[PBEsol] HfSiC₂ [R3m], substitutional gallium on the silicon site, substituted fraction x = 1/7 (remark: doubtful): mean distance from the doped site to its 4 nearest neighbours = 2.151 Å
[r2SCAN] VSiC2 [P3m1], Bi substituting for V (site 2 of 2), 25% Bi: mean distance from the doped site to its 4 nearest neighbours = 2.439 Å, change in volume per atom = 14.44 %
[PBE] Si₄GeC₃ [P4̄3m], substitutional gallium on the silicon site, 25% Ga doping (remark: doubtful): mean distance from the doped site to its 4 nearest neighbours = 2.166 Å, change in volume per atom = 2.854 %
[r2SCAN] Sn₃Ge₃N₈ [C2], substitutional antimony on the germanium site (site 1 of 2), substituted fraction x = 1/6 (remark: doubtful): mean distance from the doped site to its 4 nearest neighbours = 2.031 Å
[r2SCAN] Ga₂Al₃P₅ [Cm], substitutional zinc on the aluminum site (site 1 of 3), 16.7% Zn doping: mean distance from the doped site to its 4 nearest neighbours = 2.362 Å, change in volume per atom = -0.323 %
[PBEsol] HgZnS₂ [P3m1], substitutional gallium on the mercury site, substituted fraction x = 1/9 (remark: doubtful): mean distance from the doped site to its 4 nearest neighbours = 2.324 Å
[LDA] Sn₃Ge₄Si₅ [P3m1], substitutional gallium on the germanium site (site 4 of 4), substituted fraction x = 1/12 (remark: doubtful): mean distance from the doped site to its 4 nearest neighbours = 2.430 Å
[PBE] In₂MnFeO₆ [P6̄m2], substitutional chlorine on the oxygen site (next to 1 Fe and 3 In), 16.7% Cl doping (remark: not the ground state): mean distance from the doped site to its 4 nearest neighbours = 2.837 Å
[PBEsol] HfNbO4 [P-4m2], Bi substituting for Hf, 1 in 4: mean distance from the doped site to its 4 nearest neighbours = 2.410 Å, change in volume per atom = 9.059 %
[PBEsol] Ni2TlSe2 [I4/mmm], Br substituting for Se, 1 in 10: mean distance from the doped site to its 4 nearest neighbours = 3.238 Å, change in volume per atom = 3.538 %
[PBEsol] α-cristobalite silicon(IV) oxide [P4₃2₁2], substitutional tin on the silicon site, substituted fraction x = 1/8: mean distance from the doped site to its 4 nearest neighbours = 1.930 Å, change in volume per atom = 4.274 %
[PBE+D3(BJ)] In₂Ga₆Te₃Se₅ [P3m1], substitutional tin on the gallium site (site 1 of 6), 16.7% Sn doping: mean distance from the doped site to its 4 nearest neighbours = 2.934 Å, change in volume per atom = -0.374 %
[PBEsol] alpha-zinc(II) chloride, substitutional gold on the zinc site, substituted fraction x = 1/10: mean distance from the doped site to its 4 nearest neighbours = 2.405 Å, change in volume per atom = 7.786 %